Q: What does r2SCAN meta-GGA give for an O atom (bonded to 2 Ga and 1 Zn; 2.77 Å from the defect) at an O vacancy holding two H (charge 0; as two H on metals; the missing O was bonded to 1 In and 2 Ga; nearest metals Ga at 2.1 Å, Ga at 2.4 Å, In at 2.5 Å, Ga at 2.9 Å and Ga at 3.3 Å) in amorphous In-Ga-Zn oxide (In:Ga:Zn = 1:4:1) (remark: not checked against measurements; a learned potential made the glass; with the core hole its sign may differ)?
A: The initial-state O 1s binding energy relative to the average for oxygen in the defect-free film is 0.20 eV and the initial-state contribution to the O 1s binding energy shift, referenced to the same atom with no defect present is -0.03 eV.

Q: What does LAK on r2SCAN geometries give for an O atom (bonded to 2 In, 1 Ga and 1 Zn; 2.97 Å from the defect) at an O vacancy (charge +2; the missing O was bonded to 1 In and 3 Zn; nearest metals Zn at 2.0 Å, Zn at 2.3 Å, In at 2.4 Å, Zn at 2.6 Å and Zn at 3.3 Å) in amorphous In-Ga-Zn-O (In:Ga:Zn = 1:1:4) (remark: such values missed their lab check; a learned potential made the glass)?
A: The ¹⁷O quadrupole coupling constant (C_Q) is 2.30 MHz.

Q: What does optB88-vdW//rev-vdW-DF2 give for SiH4* + F* → SiH3* + HF* on the Si-terminated C49-TiSi2(021) surface (lattice parameters a < c < b) (remark: the same calculation in rev-vdW-DF2 missed its lab check; a lower path, on which other bonds change too, may exist)?
A: The Ea relative to separately adsorbed reactants is 1.46 eV.

Task: estimate the r2SCAN meta-GGA result for an O atom (bonded to 2 In and 1 Ga; to 2 In and 2 Ga without the defect; 2.21 Å from the defect) at an O vacancy (charge +2; the missing O was bonded to 1 In and 2 Ga; nearest metals Ga at 1.8 Å, Ga at 2.2 Å, In at 2.7 Å, Ga at 3.5 Å and Ga at 3.5 Å) in amorphous In-Ga oxide (In:Ga = 1:2) (remark: such values missed their lab check; a learned potential made the glass; includes a lasting rearrangement of the glass).
Answer: ¹⁷O quadrupole coupling constant (C_Q) -4.41 MHz and EFG asymmetry parameter η 0.22